First-principles data

Crystal	Symmetry	System	Theory	Remark	Result
HfZr5N6	C2/m	-	r2SCAN, from the optical spectrum	-	plasma energy of the free electrons 7.72 eV
rhombohedral Ho5Li3S8	R-3m	-	Meep, on r2SCAN	-	wire-grid extinction ratio at 365 nm 1.8 dB; wire-grid transmittance at 365 nm 93 %
monoclinic Cd2Sb2AsCl	C2/c	-	r2SCAN+rVV10	-	volume 29.0 Å³ per atom
YScS2	R-3m	-	phonons alone in r2SCAN, at 300 K	-	mean free path of electrons at 300 K in r2SCAN, with any correction for spin-orbit coupling 3.3 nm; phonon-limited resistivity at 300 K 30.61 μΩ cm
SrPd3Zn2	P6/mmm	-	DFT (r2SCAN)	-	formation energy -0.68 eV per atom
rhombohedral NaInNbP3O12	R3c	-	Boltzmann equation in the hybrid HSE06	-	mean width of the phonons, as a share of their frequency, at 300 K by the Boltzmann equation in HSE06 20.82 %
monoclinic MgTeO4	P2/c	-	DFT (r2SCAN)	-	volume 10.9 Å³ per atom
tetragonal Cu2PS4	I-4	-	DFT (r2SCAN)	-	volume 18.5 Å³ per atom
cubic AlMnRh2	Fm-3m	-	r2SCAN, with independent particles	-	film's extinction coefficient k at 193 nm 1.68; film's refractive index n at 193 nm 1.32; thickness for an optical density of 3 at 193 nm 66 nm
Al5As3S3	Cm	-	HSEsol	-	net magnetic moment 0.00 μB per atom
monoclinic Rh2Mg3Y4	P2/m	-	r2SCAN+rVV10	-	density 4.76 g/cm³; energy above competing phases 24 meV/atom; cohesive energy 4.27 eV/atom; states at Fermi level 0.74 per eV per atom
rhombohedral Sn4AgSe8	R-3m	-	the bands' velocities (r2SCAN, with PBEsol's spin-orbit correction)	-	plasma energy in r2SCAN 2.56 eV
TiMn2GaC2	P63/mmc	-	DFT (r2SCAN)	-	formation energy -0.44 eV per atom
MgTiN2	R-3m	-	hybrid DFT (HSE06)	-	net magnetic moment 0.00 μB per atom
tetragonal MgCu2GeSe4	I-4	-	DFT (r2SCAN)	-	bulk modulus 63 GPa
tetragonal In2Pd8As	P4/mmm	-	DFT-PBEsol	-	phonon-limited resistivity at 300 K along the best direction 10.37 μΩ cm; ratio of the highest to the lowest resistivity by direction 1.59; phonon-limited resistivity at 77 K by Ziman's formula 2.18 μΩ cm; rise of the phonon-limited resistivity with temperature at 300 K 0.352 % per K; Drude lifetime of the electrons at 300 K 28.6 fs; plasma energy in PBEsol 3.80 eV
Zr3Si2	P4/mbm	-	time-dependent r2SCAN	-	main peak of electron energy loss by TDDFT 18.3 eV
Y2Mo3Si4	P21/c	-	DFT (r2SCAN)	-	density 6.36 g/cm³; energy above competing phases 7 meV/atom; cohesive energy 5.55 eV/atom; states at Fermi level 0.32 per eV per atom
monoclinic Zn3TeS2	Cc	-	perturbation theory (r2SCAN)	-	electronic permittivity, as AMSET was given it 6.3
hexagonal W5N6	P63/mcm	temperature: 300, grain: 20, mass of: N, mass: 56.0	Boltzmann equation in r2SCAN, with N's mass set to 56	without scattering by electrons; metallic, and in good metals electrons carry most of the heat; the lattice part leaves out scattering by electrons, so may be too high	mean lattice thermal conductivity at 300 K by the Boltzmann equation in r2SCAN, with one element's mass changed 23.19 W/(m K); lattice thermal conductivity in its best direction at 300 K by the Boltzmann equation in r2SCAN, with one element's mass changed 25.56 W/(m K); lattice thermal conductivity in its worst direction at 300 K by the Boltzmann equation in r2SCAN, with one element's mass changed 18.45 W/(m K); ratio of the best direction's lattice thermal conductivity to the worst's at 300 K by the Boltzmann equation in r2SCAN, with one element's mass changed 1.39; mean lattice thermal conductivity with one isotope of each element at 300 K by the Boltzmann equation in r2SCAN, with one element's mass changed 23.68 W/(m K); lattice thermal conductivity along a at 300 K by the Boltzmann equation in r2SCAN, with one element's mass changed 25.56 W/(m K)
Ruddlesden-Popper Al2Sm2SrO7	-	-	DFT (r2SCAN)	-	density 6.71 g/cm³; energy above competing phases -19 meV/atom
rhombohedral Cd2CaSrO4	R-3m	-	r2SCAN with independent particles and HSE06's gap, at long wavelengths	-	long-wave birefringence by independent particles 0.033; long-wave refractive index by independent particles 2.01
Tl2PdSe2	Pbam	(130) surface	DFT (r2SCAN)	-	surface energy 0.29 J/m²
hexagonal ScHBr2	P63/mmc	-	HSE06+D3	-	net magnetic moment 0.00 μB per atom
orthorhombic Zr2HfN4	Pnma	-	DFT (r2SCAN)	-	computed Kane energy of the transition across the least direct gap 0.00 eV
rhombohedral Ba4SI3	R-3m	-	DFT (r2SCAN)	-	net magnetic moment 0.00 μB per atom
tetragonal InCuSiTe4	I-4	-	r2SCAN+rVV10	-	bulk modulus 34 GPa
orthorhombic Al3Pd2La5	Cmcm	-	DFT (r2SCAN)	-	density 6.04 g/cm³; energy above competing phases 28 meV/atom; cohesive energy 4.45 eV/atom; states at Fermi level 0.75 per eV per atom
rhombohedral Mo2Sr3O9	R-3c	-	DFT (r2SCAN)	-	formation energy -2.74 eV per atom
GaSi2P	R3m	-	PBEsol, with HSE06's band energies	-	acoustic phonons' share of the holes' resistance, to the nearest 5% 15 %; momentum relaxation time of holes 110 fs; hole mobility along c, where the crystal is tetragonal, trigonal or hexagonal 190 cm²/(V s); hole mobility from full matrix elements, along the best axis 620 cm²/(V s); size of the Seebeck coefficient with 10¹⁸ holes per cm³, by that model 390 μV/K; holes' density-of-states mass on HSE06's bands 0.59 mₑ
monoclinic TaCu3TeSe2S	Cm	-	r2SCAN+rVV10 with independent particles and HSE06's gap, at 589 nm	-	birefringence at 589 nm, if that lies below the direct gap 0.156; refractive index at 589 nm, if that lies below the direct gap 3.01
orthorhombic Ni5Mn(010)	Cmmm	-	DFT (r2SCAN)	-	work function 4.64 eV